{"compound": "surface reaction MoO2(NH3)(ads) → MoO2(NH2)(ads) + H(ads) on the Mo/N-terminated (001) plane of β-Mo2N", "method": "RPBE//rev-vdW-DF2", "E_a from the adsorbed reactant [eV]": 1.53}
{"compound": "gaseous Ru(EtCp)(CO)2⁺", "system": "singlet, rearranged, cation of: dicarbonyl(ethylcyclopentadienyl)ruthenium", "method": "ωB97X-D3(BJ)", "Hirshfeld partial charge on ruthenium [e]": 0.39}
{"compound": "wurtzite ZnO with 8.33% Mg on the cation sublattice", "system": "zero stress, single Zn44Mg4O48 SQS, homogeneous polarization switching via the nonpolar h-BN-like phase", "method": "r²SCAN", "remark": "not checked against measurements", "energy barrier for polarization reversal [meV per formula unit]": 103.2, "relative energy of the reversed state (initial state = 0, dopants not redistributed) [meV per formula unit]": 0.0}
{"compound": "Σ57 (227)[1-10] symmetric tilt grain boundary in CsCl-type RhAl", "method": "RPBE", "remark": "not checked against measurements", "work of separation, W_sep [J m-2]": 2.78}